First-principles data

Within RPBE, the Σ5 (001) twist grain boundary in C11b WSi2 (remark: not checked against measurements; a lower structure may exist; the cut leaves faces that lie above the crystal's plain ones) is found to have an interfacial work of separation of 2.91 J/m². Within GGA-PBEsol, the Σ51 (551)[1-10] symmetric tilt grain boundary in fcc Ag (remark: not checked against measurements) is found to have an interfacial work of separation of 1.82 J/m².